First-principles data

With HSE06 + Boltzmann transport with a constant mean free path, we obtain for Sc3Rh5B2 in P4/mbm, no. 127 (crystal structure from r2SCAN) (remark: the same calculation in r2SCAN missed its lab check; so anisotropic that a polycrystal's value can lie far from the mean) an apparent carrier concentration from the magnitude of the mean Hall coefficient at 295 K of 0.567 ×10²² cm⁻³ and a Hall mobility per nanometre of carrier mean free path (T = 295 K) of 5.43 cm2/V·s.
Calculations on an H atom (of a hydroxyl; nearest O at 0.968 and 2.65 Å; its O has Zn at 1.99 Å (which has 4 O), Zn at 2.09 Å (4 O), Zn at 2.10 Å (4 O)) at interstitial H (charge +1; as a hydroxyl; nearest metals Zn at 2.4 Å, Zn at 2.6 Å, Zn at 2.6 Å, Zn at 3.0 Å and Ga at 3.0 Å) in amorphous Ga-Zn oxide (Ga:Zn = 1:5) with r2SCAN meta-GGA (remark: such values missed their lab check, which had only other elements; a learned potential made the glass) yield an electric quadrupole coupling constant C_Q of the ²H nucleus of 0.298 MHz and an asymmetry parameter η of the electric field gradient tensor of 0.01.
Calculations on the ionizing collision of an electron with a free SiF2Br molecule producing SiFBr + F⁺ + 2e with PBE0-D3(BJ)//ωB97X-D3(BJ) (remark: not checked against measurements) yield a minimum energy thermochemically required for the reaction at 0 K of 22.03 eV.
Calculations on the reaction C-H* + RuO4 → C-(RuO4·H)* at a full inhibitor layer of butyltrihydroxysilane (bound by Si(nBu)(OH)3 → SiC4H11O3* + H*; 2.8 per nm²), less one molecule per cell, on methylated amorphous SiO2 (a model of SiOCH), with 2.8 Si-CH3 and 1.4 OH per nm² (1.45 nm² cell) with r²SCAN+rVV10 (remark: not checked against measurements; one patch of a glass that a learned potential made; the slab may have a lower form) yield an ETS relative to the separated reactants of 0.46 eV, an activation energy Ea referenced to the adsorbed state of 1.29 eV, an inhibitor-induced shift in transition-state energy (inhibited minus uninhibited surface, each at its best site) of -0.32 eV and an energy of the adsorbed products relative to the separated reactants of -1.22 eV.
Calculations on a Si interstitial (Si_i) in zincblende GaP in F-43m, no. 216 with r²SCAN with HSE06 band edges (remark: a lower state may be missing; the guest may have taken a host atom's site; a further charge may be stable) yield a minimum stable charge q_min of -2 e.
Calculations on the band of the bend of OH bonded to two Hf (the 3rd highest in wavenumber of 4 such; one mode per cell) at the reacting site before the step (O)2HfCl2* + H2O → (O)2HfCl(OH)* + HCl (earlier: HfCl4 binds at O-H and loses Cl as HCl, then the grafted group loses Cl as HCl to another O-H) on OH-covered monoclinic HfO2(-111) (2.3 terminal OH nm⁻², 2.3 bridging OH nm⁻²) (lateral cell size 1.3 nm²) with DFT (PBEsol) (remark: not checked against measurements; rough, from few k-points) yield an infrared band strength per cell, summed over the two in-plane axes of 150 km/mol.
With HSE06-D3(BJ)//r²SCAN+rVV10, we obtain for 1,2,4-triazole adsorbed on amorphous Al2O3 with 7.2 OH per nm² (1.11 nm² cell) (remark: not checked against measurements; includes a surface proton's move; one patch of a glass that a learned potential made; the slab has a lower form) a non-dissociative adsorption energy (negative if bound) of -1.58 eV.
Calculations on a N interstitial (N_i) in HfZrO4 in Pc, no. 7 (polar orthorhombic phase, Hf and Zr in alternate (001) planes, charge -2, spin 1/2, about C1 symmetry, nucleus: Hf with 8 O at 2.06 to 2.34 Å, 4.07 Å from the atom with the most spin) with HSE06 hybrid DFT (remark: this charge is never the stable one; the isotropic part lacks core polarization) yield a ¹⁷⁷Hf principal hyperfine coupling constant (smallest in magnitude) of 26.0 MHz, an intermediate-magnitude principal value of the ¹⁷⁷Hf hyperfine tensor of 26.2 MHz and a ¹⁷⁷Hf A-tensor eigenvalue of largest magnitude of 37.7 MHz.
With PBEsol on rescaled RPBE geometries, we obtain for the bound vacancy–carbon pair in Co in Fm-3m, no. 225 (ferromagnetic state) (remark: not checked against measurements) a base-10 logarithm of the number of vacancies per host atom needed to bind half of the carbon atoms at 100 °C of -3.2, a base-10 logarithm of the number of vacancies per host atom needed to bind half of the carbon atoms at 400 °C of -2.2 and a base-10 logarithm of the number of vacancies per host atom needed to bind half of the carbon atoms at 800 °C of -1.7.
With DFT-LDA, we obtain for Gd,Sc-codoped polar orthorhombic (Pca2_1) HfO2 with Gd on 3.12% and Sc on 3.12% of the cation sites and compensating vacancies on 1.56% of the O sites (fully relaxed, one Hf30GdScO63 SQS, lowest unconstrained polarization switching pathway found for 32 f.u.) (remark: not checked against measurements) an energy barrier to polarisation reversal, ΔEb of 46.4 meV per formula unit.
Calculations on the reaction Si-H* + MoOF4 → Si-(MoOF4·H)* on dimerized Si(100)-(2×1) surface saturated with one H atom per dimer atom (lateral cell area: 1.18 nm²) with HSE06-D3(BJ)//r²SCAN+rVV10 (remark: r2SCAN+rVV10 missed its lab check on barriers; its electronic state is in doubt) yield an ETS relative to the separated reactants of 0.74 eV.
Calculations on the reaction Ir(EtCp)(cod)* → Ir(cyclo[CH2CH2CHCHCH2CHCHCH])(EtCp)* + H* on Al/Ir-terminated IrAl(110) precovered with 4.5 Al per nm² (1.79 nm² cell, cod: 1,5-cyclooctadiene) with optB88-vdW//rev-vdW-DF2 (remark: the same calculation in rev-vdW-DF2 missed its lab check on clean surfaces' barriers; it binds differently on the clean surface) yield a change in apparent activation energy relative to the clean surface, both measured from the gas phase of -1.55 eV.
Calculations on NbPtSi in Pnma (r2SCAN structure, axes b < a < c) with r²SCAN + Boltzmann transport with a constant relaxation time (remark: this method missed its lab check on Hall coefficients for a constant mean free path) yield a weak-field ordinary Hall coefficient at 295 K with the magnetic field along the a axis of -2.78 ×10⁻¹⁰ m³/C, a low-field ordinary Hall constant at 295 K for a field applied along the b direction (positive if hole-like) of -6.62 ×10⁻¹⁰ m³/C, an ordinary part of the weak-field Hall coefficient at 295 K for H//c (RH < 0 if electron-like) of 1.97 ×10⁻¹⁰ m³/C and an ordinary Hall coefficient R0 in the weak-field limit at 295 K, averaged over directions (negative for electron-like carriers) of -2.47 ×10⁻¹⁰ m³/C.
Calculations on the complex formed by a Si antisite on the C site and a vacancy on the C sublattice (Si_C–V_C) in 4H-SiC in P6_3mc, no. 186 (4H polytype, charge -1, spin 1/2, on the quasi-cubic site of C and the quasi-cubic site of C, about C1 symmetry, nucleus: Si with 4 Si at 2.17 to 2.22 Å, part of the defect, 3.35 Å from the atom with the most spin) with HSE06 hybrid DFT (remark: the isotropic part lacks core polarization) yield a ²⁹Si A-tensor principal component of least magnitude of 3.44 MHz, an intermediate-magnitude principal value of the ²⁹Si hyperfine tensor of 3.56 MHz and a ²⁹Si A-tensor eigenvalue of greatest magnitude of 5.01 MHz.
Calculations on an In atom (with a share of the trapped electrons; neighbours O at 2.23, 2.31, 2.33, 2.33 and 2.41 Å; nearest metal In at 2.94 Å; 1.62 Å from the defect) at an O vacancy (charge 0; the missing O was bonded to 2 In and 1 Ga; nearest metals In at 1.6 Å, In at 1.8 Å, Ga at 2.8 Å, In at 3.2 Å and In at 3.9 Å) in amorphous In-Ga-Zn oxide (In:Ga:Zn = 4:1:1) with HSE06 ΔSCF on r²SCAN geometries (remark: not checked against measurements; a learned potential made the glass; includes a lasting rearrangement of the glass) yield an In 3d core-level binding energy shift relative to the In average in the defect-free film of -0.04 eV.
With HSE06 + Boltzmann transport with a constant mean free path, we obtain for Nb3Au2 in I4/mmm (r2SCAN structure) (remark: the same calculation in r2SCAN missed its lab check) a weak-field ordinary Hall coefficient at 295 K with the magnetic field along the a axis of 0.651 ×10⁻¹⁰ m³/C, an ordinary part of the weak-field Hall coefficient at 295 K for H//c (RH < 0 if electron-like) of 2.01 ×10⁻¹⁰ m³/C and an ordinary Hall coefficient R0 in the weak-field limit at 295 K, averaged over directions (negative for electron-like carriers) of 1.10 ×10⁻¹⁰ m³/C.
With DFT (PBEsol), we obtain for the band of the bend of OH bonded to Zr (3 modes per cell) on hydroxylated m-ZrO2(-111) (per nm²: 2.3 terminal OH, 2.3 μ-OH, 2.3 H2O) (lateral cell size 1.3 nm²) (remark: not checked against measurements; rough, from few k-points) an infrared band strength per cell, summed over the two in-plane axes of 350 km/mol.
With r²SCAN+rVV10, we obtain for one CH4 molecule in amorphous SiOCN containing 11 atomic percent hydrogen (modeled as Si40O40N18C10H14) (guest in the most stable position of one cell, its centre 2.76 Å from the nearest atom of the empty glass, nearest guest–host pair H–H at 2.24 Å) (remark: not checked against measurements; the glass is a bond-switching model) an incorporation energy E_inc (free-gas reference, negative means bound) of -0.38 eV and a zero-point vibrational energy (ZPVE) correction to the solution energy of 0.03 eV.
Calculations on the initial uptake of trichloro(cyclopentadienyl)hafnium after the inhibitor (dimethylamino)trimethylsilane (100 Pa; a layer with a one-molecule gap in each cell wherever it stays) on bare Cu(111) vs. a-HfO2 (6.7 OH/nm²) (precursor supplied at 10 Pa) with transition-state theory on r²SCAN+rVV10 (no better than guessing on published processes) (remark: this method missed its lab check on sticking probabilities; first steps on ideal surfaces, not a film's selectivity; one patch of a glass that a learned potential made; the limits are for a further step that takes 1 s or no time; this approach missed its lab check on selectivity; uptake on HfO2 is rough) yield a lower bound on log10 of the ratio of uptake rates, Cu(111) to HfO2, at 150 °C of 2.0, a lower bound on log10 of the ratio of uptake rates, Cu(111) to HfO2, at 250 °C of -0.6, an upper end of the range of log10(rate on Cu(111) / rate on HfO2) for uptake at 150 °C of 4.9 and an upper end of the range of log10(rate on Cu(111) / rate on HfO2) for uptake at 250 °C of 5.1.
Calculations on O vacancy with added Cl near the amorphous Al2O3/amorphous InGaZnO4 interface (z = 5.1 Å into amorphous Al2O3, with z = 0 at interface 1) with r2SCAN meta-GGA (remark: one site in one model; shallow levels aren't counted) yield a stable charge q between the valence and conduction band edges of a-InGaZnO4 of 1 e.
With r2SCAN meta-GGA, we obtain for off-center substitutional F at the Ru site in Ru2Al3 in I4/mmm, no. 139 a relaxation volume in a 245-site supercell of 4.3 Å3, a minimum interatomic distance between the defect atom and Al of 1.81 Å, a distance of the F defect atom from the centre of its site of 1.30 Å and a net atomic charge of the F defect atom from Bader analysis of -1.09 e.
Calculations on a neutral Sb atom on P's site in H-terminated InP(001)-(2×2) (one H adsorbed on each dimer, 1.39 nm² slab cell) with ωB97M-V//r²SCAN+rVV10 (remark: r2SCAN+rVV10 missed its lab check) yield a segregation energy from the ninth atomic layer to the top atomic layer (a covered site) (negative if favourable) of -0.02 eV, a segregation energy from the ninth atomic layer to the top atomic layer (a threefold site next to one anion) (negative if favourable) of -0.69 eV, a segregation energy from the ninth atomic layer to the third atomic layer (negative if favourable) of -0.53 eV, a segregation energy from the ninth atomic layer to the fifth atomic layer (negative if favourable) of -0.04 eV and a segregation energy from the ninth atomic layer to the seventh atomic layer (negative if favourable) of -0.11 eV.
With LAK on r²SCAN geometries, we obtain for an In atom (neighbours O at 2.11, 2.12, 2.15 and 2.21 Å; nearest metal Ga at 3.24 Å; 2.31 Å from the defect) with the most spin in its sphere at an O vacancy (charge +1; the missing O was bonded to 3 In and 1 Zn; nearest metals In at 2.3 Å, Zn at 2.5 Å, In at 2.5 Å, In at 2.6 Å and In at 3.0 Å) in amorphous indium gallium zinc oxide with an atomic ratio of In:Ga:Zn = 1:3:6 (remark: not checked against measurements; a learned potential made the glass; it may ionize in a larger cell; the isotropic part lacks core polarization; this form is never the stable one in HSE06) an isotropic ¹¹⁵In HFCC of 3101 MHz, a ¹¹⁵In HFCC (smallest-magnitude principal component) of 3052 MHz, an intermediate-magnitude principal value of the ¹¹⁵In hyperfine tensor of 3058 MHz and a largest-magnitude principal value of the ¹¹⁵In hyperfine tensor of 3193 MHz.
Calculations on the V + OH dissociation channel of the isolated V(OH) molecule with ωB97M-V//ωB97X-D3(BJ) (remark: not checked against measurements; a ground state's spin is unsure) yield a bond dissociation energy at 0 K of 4.30 eV.
Calculations on H2S adsorbed on bare TiN(100) (coverage 0.86 per nm², intact) with rev-vdW-DF2 (remark: the same calculation in r2SCAN+rVV10 missed its lab check; the program warned about an electronic state) yield an adsorption energy, defined as E(adsorbate/surface) − E(surface) − E(free adsorbate) of -0.52 eV.
Calculations on the recoil ejection of GeH2 from the surface of Si0.5Ge0.5(100)-(2×1):H surface (initially one H per dimer atom) with HCl added at a coverage of 2.4 nm⁻² (GeH2 with 2 Ge-Ge bonds to the surface given 5.174 eV of translational energy straight out along the normal, its Ge starting 3.11 Å under the highest atom, single run in a 1.22 nm² cell at 0 K) with r²SCAN molecular dynamics yield a GeH2 height at 16.19 fs relative to its initial position of 0.57 Å, a GeH2 height at 31.59 fs relative to its initial position of 1.03 Å, a GeH2 height at 53.59 fs relative to its initial position of 1.52 Å, a GeH2 height at 91.53 fs relative to its initial position of 2.01 Å, a GeH2 height at 146.98 fs relative to its initial position of 2.51 Å and a GeH2 height at 196.54 fs relative to its initial position of 3.01 Å.
With r²SCAN with half a core hole, we obtain for an O atom (of a hydroxyl; neighbours Zn at 2.01 Å (which has 4 O), In at 2.17 Å (5 O), Zn at 2.32 Å (5 O); H at 0.990 Å; 0.99 Å from the defect) at interstitial H (charge +1; as a hydroxyl; nearest metals Zn at 2.4 Å, Zn at 2.4 Å, In at 2.5 Å, Zn at 2.8 Å and In at 2.9 Å) in amorphous indium gallium zinc oxide with an atomic ratio of In:Ga:Zn = 5:1:6 (spectrum broadened by 1 eV, photon energies calibrated using the experimental ZnO peak) (remark: not checked against measurements; a learned potential made the glass) a peak absorption cross section at the oxygen K edge (1st peak out of 2) of 1.22 Mb and an O K-edge XAS intensity at the top of peak 2 of 2 (as a cross section) of 1.11 Mb.
Calculations on the decomposition of adsorbed SiH2Br2 to adsorbed SiH2Br and adsorbed Br on the silicon-terminated (10-11) face of hexagonal MoSi2 with RPBE//rev-vdW-DF2 (remark: the saddle is mainly another motion than the bond's breaking; further bonds break past the saddle) yield an apparent activation energy relative to the gas-phase reactant of 0.50 eV.
Calculations on the ligand transfer F* + AlCl(CH3)2 → CH3* + AlFCl(CH3), which hands CH3 to a top Sc atom (originally bonded to 5 F) on 5-fold site on the ScF3(100) surface (lateral cell area of 1.62 nm²) with HSE06-D3(BJ)//r²SCAN+rVV10 (remark: not checked against measurements; the product has a lower form) yield a reaction energy from the separated reactants to the separated products of 1.29 eV and a desorption energy of the gaseous reaction product of 2.91 eV.
Calculations on La-doped polar orthorhombic HfO2 (Pca2₁) with La on 6.25% of cation sites and charge-compensating vacancies on 1.56% of O sites (0 GPa, one Hf30La2O63 quasirandom supercell, spatially uniform +P to −P switching, cross-plane oxygen motion through Pbcm) with r2SCAN meta-GGA (remark: the same calculation in r2SCAN+rVV10 missed its lab check; real films switch at far lower fields) yield an Ec,int from the path's maximum slope, forward direction of 18.5 MV/cm and an intrinsic coercive field from the maximum slope of the switching path, backward of 18.2 MV/cm.
Calculations on the reaction InH* + F* + SiH4(g) → InH2* + SiH3F(g) at a top In atom (originally bonded to 6 F) on (01-12) InF3 surface (lateral cell area of 1.17 nm²) with ωB97M-V//r²SCAN+rVV10 (remark: not checked against measurements; a state may be metastable) yield a ligand uptake energy (negative = exothermic) of -0.29 eV.
Calculations on an O atom (neighbours Ga at 1.93 Å (which has 6 O), Ga at 1.97 Å (5 O), Ga at 2.20 Å (4 O), In at 2.21 Å (6 O); 3.07 Å from the defect) at an O vacancy holding one H (charge 0; as H on metal; the missing O was bonded to 2 In and 1 Ga; nearest metals In at 1.8 Å, Ga at 1.9 Å, In at 2.4 Å, Ga at 3.2 Å and Ga at 3.3 Å) in amorphous In-Ga oxide (In:Ga = 1:2) with HSE06 on r²SCAN geometries (remark: a learned potential made the glass; it may ionize in a larger cell; this form is never the stable one in HSE06) yield an atomic s spin population ρs in the PAW sphere of 0.005 electrons and an α minus β p-electron population in the atom's PAW sphere of 0.043 electrons.